rev-vdW-DF2 run on 4-layer stack of BN in Ab Ca Ac Cb stacking, sites lettered from the bottom, anions in capitals (remark: not checked against measurements) finished: spacing between the facing atomic planes of layers 1 and 2 (from the bottom) = 3.269 Å, spacing between the facing atomic planes of layers 2 and 3 (from the bottom) = 3.273 Å, spacing between the facing atomic planes of layers 3 and 4 (from the bottom) = 3.269 Å
r2SCAN+rVV10 run on a 5-layer stack of MoS2 in AbA BcB CaC BcB CbC stacking, sites lettered from the bottom, anions in capitals finished: spacing between the facing atomic planes of layers 1 and 2 (from the bottom) = 3.100 Å, spacing between the facing atomic planes of layers 2 and 3 (from the bottom) = 3.091 Å, spacing between the facing atomic planes of layers 3 and 4 (from the bottom) = 3.091 Å, spacing between the facing atomic planes of layers 4 and 5 (from the bottom) = 3.119 Å